Within HSE06+D3(BJ), Tl2Ga2S3Te (P3m1, #156) is found to have a theoretical Eg of 0.71 eV.
K2PdS3 (C2/m) was studied in HSE, where its theoretical Eg equals 1.41 eV.
Within HSE, GaSiP (R3m, #160) is found to have a theoretical Eg of 1.67 eV.
Sr3CaS4 (Cmmm) was studied in RS-DDH, where its theoretical Eg equals 4.00 eV.
SnHgS2 (P3m1) was studied in mTASK, where its theoretical Eg equals 0.92 eV.
Within HSE, Al5Sb3Se3 (Pmm2, #25) is found to have a theoretical Eg of 1.46 eV.
When Cu2CdSiS4 (wurtz-stannite, Pmn21) at ambient pressure is measured, the band gap is 2.45 eV (300 K, indirect). Within AM05, wurtzite-stannite Cu2CdSiS4 (external pressure of 5 GPa) is found to have a theoretical Eg of 1.54 eV.
Within SOGGA, CsHgBiBr3Cl3 (P1, #1) (same cell size and shape as RbHgBiBr3Cl3) is found to have a theoretical Eg of 2.58 eV.